Simulation summary

At the RPBE//r²SCAN+rVV10 level, the etch step (*Si)(*SiH)2SiH + CF2(g) → (*Si)(*SiH)SiH-CF2-*SiH (CF2 inserting into the Si-Si chain bond) on H-Si(110) surface with each top Si atom singly terminated (lateral cell size: 1.25 nm²) (remark: r2SCAN+rVV10 missed its lab check on barriers) shows an energy barrier from the adsorbed reactants to the transition state of 0.58 eV, an energy of the transition state with respect to the infinitely separated reactants of 0.66 eV, a reverse activation energy of 1.45 eV and an overall activation energy (maximum energy increase from any state to any subsequent state) of 0.66 eV.